DFT results

At the r2SCAN level, trigonal SrCaNBr (P-3m1, trigonal) shows an E<sub>f</sub> of -1.61 eV atom⁻¹.